DFT results

| Crystal | System | Method | Remark | Result |
|---|---|---|---|---|
| interstitial C at the coincidence interface of Si-terminated CoSi2(111) with bcc Ta(110) | one solute atom per 1.22 nm², matched at 5:8 surface cells, rotated by 24.7°, Ta strained by 0.5% and -1.5% | r²SCAN | not checked against measurements; an idealized interface, with no sites tried inside the Ta; it's nearly two separate defects in one place | segregation energy from its most stable form, which pushes one Co off its site into an interstice, in bulk CoSi2 (negative if bound) (most stable site) -3.02 eV |
| interstitial B at the coincidence interface of Si-terminated CoSi2(111) with Si-terminated 3C-SiC(111) | most stable interstitial site, one solute atom per 1.10 nm², matched at 9:13 surface cells, rotated by 13.9°, SiC strained by 1.5% and 1.5% | r²SCAN | not checked against measurements; an idealized interface, with no sites tried inside the SiC; it's nearly two separate defects in one place | segregation energy from its most stable form, which pushes one Co off its site into an interstice, in bulk CoSi2 (negative if bound) -1.41 eV |